bilayer of WSiGeN4 (N-Si-N-W-N-Ge-N from the bottom) on MoSi2N4 midway between AbBcBbA BcCaCcB and AbBcBbA CaAbAaC stacking, sites lettered from the bottom, anions in capitals, strained to a common lattice
functional: optB86b-vdW
remark: not checked against measurements
E_rel vs. AbBcBbA BcCaCcB stacking: 12.51 meV per unit cell
d_int (distance between the layers' facing atomic planes): 3.071 angstrom
electrostatic potential jump from the vacuum below to the vacuum above: -543.6 mV